Computed values

compound  case  functional  remark  result
the reaction Rh(acac)(CO)* → Rh(acac)* + CO* on Rh(111)  acac: acetylacetonate  r2SCAN+rVV10//rev-vdW-DF2  this method puts whole depositions too far uphill; the slab's lower magnetic state isn't used  reaction energy relative to isolated adsorbed species, without coadsorbate interactions 0.57 eV
hydroxylated bixbyite In$_{2}$O$_{3}$(111) with 3.4 bridging OH/nm²  reaction O-H* + O-InMe2* → (O)2InMe* + CH4 (later ligand exchange; following O-H* + InMe3 → O-InMe2* + CH4; the grafted In is bonded to one O and one OH of the surface), 1.78 nm² slab cell  ωB97M-V//r2SCAN+rVV10  not checked against measurements  ΔE to the non-interacting products (reaction energy) 1.00 eV; reaction energy to separated products at the most favorable site found 0.78 eV; energy of reaction to the adsorbed products (desorption not included) 0.80 eV; desorption energy E$_{des}$ (gaseous product) 0.20 eV
Mo(110) whose terrace holds 0.9 Cl atoms per nm²  etch step *MoOCl2 + *Cl → MoOCl3(g) (the Mo is an adatom, and takes Cl from the terrace), lateral cell area of 1.12 nm²  RPBE//r2SCAN+rVV10  not checked against measurements; a structure isn't fully relaxed  ΔE$_{reaction}$ (product adsorbed, most stable form found) 0.68 eV
W (110), bare  reaction Hf(OiPr)4 → C12H27HfO4* + H* (by C-H scission; Hf(OiPr)4 = tetraisopropoxohafnium) at a full inhibitor layer of aniline (bound by aniline → C6H6N* + ½ H2; 2.0 per nm²), lateral cell area: 1.48 nm²  optB88-vdW//r2SCAN+rVV10  not checked against measurements; no path to this product was searched  energy of the adsorbed products relative to the separated reactants -1.90 eV